DD-PBE0 on HSE06 geometries predicts that a defect pair of an In-for-Ga substitution and a Li-for-Ga substitution in hexagonal gallium nitride (charge 0, spin 1, about C1 symmetry, nucleus: Ga with 4 N at 1.92 to 1.95 Å, 1.95 Å from the atom with the most spin) (remark: the isotropic part lacks core polarization) has a Fermi contact term for ⁶⁹Ga of -50.0 MHz and an axial hyperfine coupling constant b of ⁶⁹Ga (with A∥ = a + 2b) of 0.96 MHz. DD-PBE0 on HSE06 geometries gives a Hf-for-Ga substitution in zinc-blende gallium arsenide in F4̄3m (charge 0, spin 1/2, about D2 symmetry, nucleus: Ga with 4 As at 2.44 to 2.46 Å, 4.06 Å from the atom with the most spin, mean of 4 alike) (remark: the isotropic part lacks core polarization) a Fermi contact term for ⁶⁹Ga of 20.1 MHz and an axial hyperfine coupling constant b of ⁶⁹Ga (with A∥ = a + 2b) of 0.33 MHz. HSE06 hybrid DFT predicts that a defect pair of a S-for-P substitution and a S-for-P substitution in zinc-blende gallium phosphide in F4̄3m (charge +1, spin 1/2, about C2v symmetry, nucleus: Ga with 2 P at 2.39 to 2.40 Å and 2 S at 2.53 Å, with the most spin) (remark: this charge is never the stable one; the isotropic part lacks core polarization) has a Fermi contact term for ⁶⁹Ga of 3665 MHz and an axial hyperfine coupling constant b of ⁶⁹Ga (with A∥ = a + 2b) of 34.9 MHz. PBEsol on HSE06 geometries gives a defect pair of a Be-for-Ga substitution and an interstitial H atom in beta-gallium oxide in C2/m (charge +1, spin 1/2, on the Ga site with 4 O at a mean 1.84 Å, about C1 symmetry, nucleus: Ga with 4 O at 1.83 to 1.87 Å, 3.23 Å from the atom with the most spin) (remark: the isotropic part lacks core polarization) a Fermi contact term for ⁶⁹Ga of -28.9 MHz and an axial hyperfine coupling constant b of ⁶⁹Ga (with A∥ = a + 2b) of 0.85 MHz.